First-principles data

| formula | symmetry | method | remark | result |
|---|---|---|---|---|
| LaSe₂ | C2/m | DD-RSH-CAM | - | theoretical smallest direct gap 2.536 eV |
| Ca₂SnPb₃Te₆ | C2 | GGA-PBEsol | doubtful: it relaxed to a cell whose proportions differ from the given one's by over 8% | bulk modulus 44 GPa |